DFT results

We ran DFT (PBEsol) on cubic Cl₃CsPb and found that its CBM effective mass is 0.25 m_0.

When TaFe3 (Fm-3m) is calculated with PET-OMat-S (machine-learned potential), the K_0 is 176 GPa.

When a neutral Mg-on-Zn antisite in ordered Mg₀.₆Zn₀.₄O (R3̄m) (40-site supercell, all Δμ = 0 relative to the elemental phases) is calculated with DFT (PBEsol), the defect formation enthalpy ΔH_f is -2.93 eV.

When a neutral Y-on-Sc antisite (site 2 of 2) in N₅Sc₃Y₂ (C2/m) (30-site supercell, all Δμ = 0 relative to the elemental phases) is calculated with DFT (PBE) (remark: doubtful: it includes the strain energy of another functional's geometry), the defect formation enthalpy ΔH_f is 0.69 eV.

We ran PET-MAD-S 1.6 (machine-learned potential) on C₃GeSi₄ (P4̄3m) and found that its energy of mixing ΔE_mix (reference states: SiGe and SiC, both in space group F4̄3m) is 417.4 meV atom⁻¹.

When Ge₃LaRh(100) (I4mm) (film thickness 8.8 Å) is calculated with r²SCAN+rVV10, the electronic density of states near the Fermi level (within about 0.2 eV) is 0.453 states/eV per atom.

We ran r2SCAN meta-GGA on Cd3SeTe2 (Imm2) and found that its cell length a is 4.544 Å, its b-axis lattice constant is 13.63 Å, its unit cell dimension c is 6.399 Å, its volumetric mass density is 5.627 g cm⁻³, its ⟨d_NN⟩ is 2.723 Å and its minimum atomic pair distance r_min is 2.663 Å.

We ran r2SCAN meta-GGA on a neutral Zr vacancy defect (site 1 of 2) in ordered Hf₀.₂Zr₀.₈N (C2/m) (supercell size: 30 atoms) and found that its electronic density of states near the Fermi level (within about 0.4 eV) is 0.245 states/eV per atom.

We ran rSCAN on a neutral B vacancy defect in Al₃B₂GaN₆ (P31m) (supercell size: 36 atoms) and found that its total spin moment m_s of the cell is 3 Bohr magnetons and its largest local spin magnetic moment μ_spin is 0.503 Bohr magnetons.

When a P substitutional on C in CHfN₂Zr₂ (P3̄m1) (1 out of 4) is calculated with r2SCAN meta-GGA, the substitution energy is 1.47 eV.

When CaP3 (C2/m) is calculated with DFT-LDA, the electronic density of states near the Fermi level (within about 0.4 eV) is 0.062 states/eV per atom.

We ran DFT (PBEsol) on NbO₄Y(100) (P2₁) (film thickness 10.2 Å) and found that its CBM depth below vacuum is 4.07 eV.